Simulation summary

DFT-r2SCAN gives MgInAlO4 [P4_122] a powder d_eff of 0.00 pm/V and a maximum second-order NLO coefficient d for co-polarized fundamental and SH waves of 0.00 pm/V.
r²SCAN+U gives FeTiTaO6 [P4_2nm] an E above hull of 14 meV per atom, a crystallographic density D_x of 6.44 g/cm³ and a formation enthalpy with spin-orbit coupling of -2.813 eV per atom.